DFT results

SOGGA11 predicts that TiTa2Si2 (P4/mbm) has an E_form of -0.59 eV per atom. N12 gives ZrTiZn (I4mm) an E_form of -0.12 eV per atom. PET-OMAD-S (machine-learned potential) predicts that Au₂HgSiSSe₃ (Cm) has an E_form of -0.15 eV per atom. r2SCAN+D4 gives ZnAgCl₃ (P-31m) (remark: doubtful: it includes the strain energy of another functional's geometry) an E_form of -1.06 eV per atom. HSE predicts that Zn₂Ge₂P₃As (C2) has an E_form of -0.26 eV per atom. PET-OMat-S (machine-learned potential) predicts that Sr5CaAg4Zn2 (C2/m) has an E_form of -0.24 eV per atom. BLYP gives BaLiSi (P6₃/mmc) an E_form of -0.32 eV per atom. optB88-vdW gives InAlPSb (Pmc21) an E_form of -0.25 eV per atom.